With r2SCAN meta-GGA, we obtain for tetragonal Al2InRh3 in P4/mmm a shear modulus G of 94.6 GPa, a Young's modulus E of 244 GPa, a transverse contraction ratio of 0.29, a calculated density of 9.23 g/cm^3, a bulk modulus B of 195 GPa and a universal anisotropy index A^U of 0.20.
Calculations on hexagonal InTm2 in P6_3/mmc with r2SCAN meta-GGA yield a shear modulus G of 32.7 GPa, a Young's modulus E of 83.3 GPa, a transverse contraction ratio of 0.27, a calculated density of 9.40 g/cm^3, a bulk modulus B of 61.3 GPa and a universal anisotropy index A^U of 0.58.
Calculations on rhombohedral Mg7Ba6 in R-3m with r2SCAN meta-GGA yield a shear modulus G of 8.3 GPa, a Young's modulus E of 21.4 GPa, a transverse contraction ratio of 0.28, a calculated density of 3.25 g/cm^3, a bulk modulus B of 16.3 GPa and a universal anisotropy index A^U of 0.12.
With r2SCAN+rVV10, we obtain for orthorhombic C6H8BKN4 in Cmc2_1 a shear modulus G of 5.8 GPa, a Young's modulus E of 15.0 GPa, a transverse contraction ratio of 0.29, a calculated density of 1.48 g/cm^3, a bulk modulus B of 11.7 GPa and a universal anisotropy index A^U of 0.91.